Relaxed structures from a DFT study of gaseous NbPhF4; name: tetrafluoro(phenyl)niobium

They can include metastable forms and fragments. An ion may have rearranged or come apart. Learned potentials proposed many of the starting structures.

The neutral form of NbPhF4 (6 C, 4 F, 5 H and 1 Nb atoms, singlet), relaxed in ωB97X-D3(BJ):
16
pbc="F F F"
Nb 0.111 0.295 2.466
C 0.704 -1.014 -0.26
C 0.638 -1.179 -1.644
C -0.109 -0.29 -2.42
C -0.793 0.766 -1.813
C -0.733 0.934 -0.43
C 0.018 0.046 0.369
H 1.293 -1.716 0.336
H 1.173 -2.006 -2.117
H -0.159 -0.421 -3.504
H -1.378 1.462 -2.419
H -1.275 1.763 0.033
F -1.209 -0.557 3.438
F 1.189 -1.234 2.567
F 1.501 1.335 3.096
F -0.97 1.817 2.301

The cation of NbPhF4 (6 C, 4 F, 5 H and 1 Nb atoms, charge +1, doublet), relaxed in ωB97X-D3(BJ):
16
pbc="F F F"
Nb 0.171 0.359 2.591
C 1.036 -0.58 -0.334
C 0.941 -0.788 -1.77
C -0.167 -0.35 -2.483
C -1.178 0.292 -1.777
C -1.077 0.495 -0.341
C 0.028 0.062 0.4
H 1.935 -0.948 0.17
H 1.765 -1.299 -2.277
H -0.242 -0.505 -3.562
H -2.072 0.656 -2.293
H -1.907 1.007 0.155
F -0.475 -0.943 3.681
F 1.804 -0.488 2.304
F 0.926 1.881 3.235
F -1.489 1.147 2.299

The anion of NbPhF4 (6 C, 4 F, 5 H and 1 Nb atoms, charge -1, doublet), relaxed in ωB97X-D3(BJ):
16
pbc="F F F"
Nb -1.393 1.459 1.561
C -0.467 -1.165 0.073
C 0.293 -1.969 -0.784
C 1.349 -1.412 -1.513
C 1.636 -0.05 -1.377
C 0.868 0.746 -0.52
C -0.202 0.211 0.226
H -1.293 -1.606 0.642
H 0.063 -3.036 -0.885
H 1.947 -2.038 -2.184
H 2.463 0.393 -1.944
H 1.095 1.812 -0.418
F -2.897 2.194 0.666
F -0.649 1.515 3.306
F -0.319 3.061 1.059
F -2.493 -0.115 2.092

The neutral form of NbPhF3 (6 C, 3 F, 5 H and 1 Nb atoms, doublet), relaxed in ωB97X-D3(BJ):
15
pbc="F F F"
Nb -2.257 0.585 -1.284
C 0.73 0.718 -0.62
C 1.925 0.377 0.014
C 1.921 -0.557 1.054
C 0.723 -1.153 1.453
C -0.471 -0.822 0.809
C -0.486 0.12 -0.237
H 0.752 1.462 -1.426
H 2.863 0.847 -0.298
H 2.856 -0.819 1.556
H 0.719 -1.881 2.27
H -1.403 -1.297 1.136
F -3.507 -0.136 -0.097
F -2.601 2.436 -1.309
F -1.763 0.12 -3.021

The cation of NbPhF3 (6 C, 3 F, 5 H and 1 Nb atoms, charge +1, singlet), relaxed in ωB97X-D3(BJ):
15
pbc="F F F"
Nb -2.163 0.608 -1.214
C 0.736 0.603 -0.752
C 1.918 0.309 -0.084
C 1.887 -0.506 1.056
C 0.685 -1.036 1.543
C -0.509 -0.756 0.891
C -0.485 0.07 -0.262
H 0.767 1.237 -1.646
H 2.867 0.709 -0.449
H 2.822 -0.734 1.576
H 0.685 -1.671 2.432
H -1.448 -1.175 1.27
F -3.451 -0.544 -0.686
F -2.524 2.304 -0.69
F -1.789 0.584 -2.984

The anion of NbPhF3 (6 C, 3 F, 5 H and 1 Nb atoms, charge -1, triplet), relaxed in ωB97X-D3(BJ):
15
pbc="F F F"
Nb 0.992 2.539 -0.359
C 0.638 -0.311 0.982
C 0.131 -1.603 1.169
C -0.835 -2.117 0.296
C -1.28 -1.316 -0.762
C -0.765 -0.028 -0.936
C 0.213 0.53 -0.075
H 1.397 0.064 1.679
H 0.493 -2.216 2.003
H -1.234 -3.127 0.438
H -2.036 -1.701 -1.458
H -1.139 0.57 -1.778
F 2.295 2.447 1.129
F 1.697 2.551 -2.196
F -0.565 3.718 -0.132
